Task: estimate the r²SCAN result for the point defect Ag_Mo× in MoPt₂Ag (P4/mmm) (32 atoms/cell).
Answer: mean radial shift ⟨Δr⟩ of the defect's first neighbours (negative if inward) 0.033 angstrom and max. displacement of host atoms 0.060 angstrom

Task: estimate the r²SCAN result for a neutral La vacancy in MgLaNi4 (F-43m) (24-atom cell).
Answer: mean radial shift ⟨Δr⟩ of the defect's first neighbours (negative if inward) -0.186 angstrom and max. displacement of host atoms 0.825 angstrom